Q: What does DFT-r2SCAN give for a Nb atom occupying a W lattice site (next to 2 Mo and 6 W) in Mo2W3 (space group Fmmm) (8.33% Nb)?
A: The density of states within about 0.4 eV of the Fermi energy is 0.498 states/eV per atom.

Task: estimate the SCAN result for an O atom occupying a B lattice site (site 1 of 2) in β-molybdenum diboride (1 in 16).
Answer: density of states within about 0.4 eV of the Fermi energy 0.297 states/eV per atom

Task: estimate the DFT-PBE result for TaV2C3 (space group Immm).
Answer: density of states within about 0.4 eV of the Fermi energy 0.544 states/eV per atom, direction-averaged Drude plasma frequency 5.647 eV, product of resistivity and electron mean free path, averaged over directions 7.573 10⁻¹⁶ Ω m² and ΔH_mix relative to TaC (Fm-3m) and VC (Fm-3m) 38.83 meV atom⁻¹

Task: estimate the DFT-r2SCAN result for an Al atom occupying a Si lattice site (next to 3 Nb, 9 Si and 2 Ta) in NbTa2Si6 (space group C222) (16.7% Al).
Answer: density of states within about 0.4 eV of the Fermi energy 0.243 states/eV per atom